First-principles data

formula & symmetry & system & method & remark & result & lab value \\
\hline
Mg$_2$HgBeS$_4$ & R3m & - & DFT-r2SCAN & without LO-TO splitting & highest phonon wavenumber at q = 0 (without LO–TO splitting) 598 cm^-1 & - \\
TaAu$_3$S$_4$ & P$\bar{4}$3m & - & DFT-r2SCAN & - & harmonic average of the effective mass of holes over crystal directions 0.515 m0; modulus of rigidity (Hill average) 18.54 GPa; aggregate Young's modulus Y (VRH) 47.69 GPa; elastic constant C$_{11}$ 76.48 GPa; elastic constant C$_{12}$ 17.55 GPa & - \\
SnSi$_5$ & I$\bar{4}$m2 & - & WC & - & elastic constant C$_{33}$ 131.7 GPa; elastic constant C$_{44}$ 60.71 GPa; Poisson's ratio (Voigt–Reuss–Hill average) 0.239; empirically estimated Vickers hardness 7.628 GPa; longitudinal wave velocity of the polycrystalline aggregate 6.786 km/s; polycrystalline transverse sound velocity 3.974 km/s & - \\
Al$_4$AsP$_3$ & P3m1 & - & HSE06@PBE & - & theoretical direct band gap 2.803 eV & - \\
LuCsS$_2$ & R$\bar{3}$m & - & DFT-r2SCAN & without LO-TO splitting & highest phonon wavenumber at q = 0 (without LO–TO splitting) 284 cm^-1 & - \\
Pt3Se4Te2 & P3m1 & +0.8% uniaxial strain along [11-20] & r2SCAN+rVV10 & - & near-Fermi-level density of states (DOS, window half-width ≈ 0.2 eV) 0.294 states/eV per atom & - \\
BiTeO & I4/mmm & - & DFT-PBEsol & - & near-Fermi-level density of states (DOS, window half-width ≈ 0.2 eV) 0.144 states/eV per atom; modulus of rigidity (Hill average) 14.63 GPa; aggregate Young's modulus Y (VRH) 41.01 GPa; elastic constant C$_{11}$ 103.6 GPa; elastic constant C$_{12}$ 69.62 GPa; elastic constant C$_{13}$ 46.09 GPa & - \\
InScLiCa & F$\bar{4}$3m & - & HSE12s+SOC & - & mean atomic volume 24.9 A^3/atom & - \\
Au$_4$MnTi & Cmmm & - & PBEsol+DMFT & - & highest long-lived on-site d-electron moment in the paramagnetic (PM) phase 3.946 Bohr magnetons; instantaneous d-shell moment (maximum over sites) 4.027 Bohr magnetons & - \\
AuInGa2 & P4/mmm & on the lattice of AuInSn2 & DFT-r2SCAN & - & ρ$_0$ × λ (∥ c) 12.27 10⁻¹⁶ Ω m² & - \\
TiMo3Si2C6 & P3m1 & -0.75% uniaxial strain along [0001] & MACE-MPA-0 (machine-learned potential) & - & energy relative to the unstrained structure 0.276 meV/atom; stress along the uniaxial loading direction (positive for tension) -1.030 GPa & - \\
B$_3$N$_2$P & I$\bar{4}$m2 & biaxial ε$_∥$ = -0.75%, (110) plane & DD-r2SCANH & - & theoretical electronic band gap 2.35 eV & - \\
AlCuBaSi$_2$ & I$\bar{4}$m2 & ε_[001] = -0.8%, uniaxial & DFT-PBEsol & - & lowest ω$_{opt}$(Γ) (< 0 if imaginary) 42.66 cm^-1 & - \\
GeO2 & Pa-3 & - & PBEsol+U & - & theoretical electronic band gap 1.30 eV & GeO2 (rutile, P42/mnm): band gap = 4.68 eV \\
Mg2Si & Fm-3m & -1.2% uniaxial strain along [001] & DFT-PBEsol & - & energy relative to the unstrained structure 1.073 meV/atom; stress along the uniaxial loading direction (positive for tension) -1.355 GPa & - \\
Ti$_4$As$_5$ & I4/m & - & PET-OMat-S (machine-learned potential) & - & K$_0$ 90 GPa & - \\
GaInPSb & Pmm2 & ε_[100] = +3%, uniaxial & DFT-HSE06 & - & a-axis lattice constant 4.353 Å; unit-cell edge length b 4.248 Å; unit-cell edge length c 11.90 Å; ρ 5.092 g/cm3; average distance from each atom to its closest neighbor 2.579 Å; smallest first-neighbour distance of antimony 2.629 Å & - \\
Mo$_3$WS$_6$Te$_2$ & P3m1 & biaxial ε$_∥$ = +2.4%, (0001) plane & r2SCAN+rVV10 & - & out-of-plane strain normal to (0001) -0.992 % & - \\
NaCsTeBr$_4$Cl$_2$ & C2 & - & HSE12 & - & theoretical electronic band gap 3.74 eV & - \\
Pt$_2$ZrS$_3$Se$_3$ & P3m1 & - & optB86b-vdW & - & near-Fermi-level density of states (DOS, window half-width ≈ 0.2 eV) 0.083 states/eV per atom & - \\
ScYSrTe$_4$ & P2/m & - & QSGW & - & theoretical electronic band gap 1.59 eV & - \\
BaAu3Ga & I4mm & - & DFT-r2SCAN & - & formation enthalpy -0.62 eV per atom & - \\
Ti$_3$Y & P6$_3$/mmc & - & optPBE-vdW & - & mean atomic volume 20.7 A^3/atom & - \\
VNi & Pm-3m & - & DFT-HSE06 & doubtful: the cell is unstable against strain in DFT & elastic constant C$_{11}$ 159.8 GPa; elastic constant C$_{12}$ 379.9 GPa; elastic constant C$_{44}$ -24.07 GPa & - \\
Mo$_4$HfSe$_{10}$ & P$\bar{3}$m1 & in the HfSn$_4$Se$_{10}$ lattice & r2SCAN+rVV10 & doubtful: two programs disagree under rVV10 & near-Fermi-level density of states (DOS, window half-width ≈ 0.4 eV) 0.511 states/eV per atom; spin polarisation near the Fermi level 90.97 %; maximum local spin moment 1.969 Bohr magnetons & - \\
Zn$_2$PdHf & F$\bar{4}$3m & - & WC & - & formation enthalpy -0.46 eV per atom & - \\
Al$_3$CuNi$_2$ & Cmmm & under 20 GPa pressure & DFT (LDA) & - & near-Fermi-level density of states (DOS, window half-width ≈ 0.2 eV) 0.239 states/eV per atom & - \\
Pd$_3$TeS$_3$Se$_2$ & Cm & in the Pt$_3$TeS$_3$Se$_2$ lattice & rVV10 & without LO-TO splitting & highest phonon wavenumber at q = 0 (without LO–TO splitting) 254 cm^-1 & - \\
Pt$_2$HfSi$_2$ & I4/mmm & - & MACE-MPA-0 (machine-learned potential) & - & mean atomic volume 15.6 A^3/atom & - \\
NbReB$_2$ & Amm2 & - & AM05 & - & near-Fermi-level density of states (DOS, window half-width ≈ 0.2 eV) 0.432 states/eV per atom; average Fermi velocity 5.819 10⁵ m/s & - \\
In$_2$Au$_2$MgSr & P$\bar{3}$m1 & - & r2SCAN+SOC & - & near-Fermi-level density of states (DOS, window half-width ≈ 0.2 eV) 0.368 states/eV per atom & - \\
Os$_2$O$_5$ & C2/m & - & DFT (LDA) & - & near-Fermi-level density of states (DOS, window half-width ≈ 0.2 eV) 0.344 states/eV per atom & - \\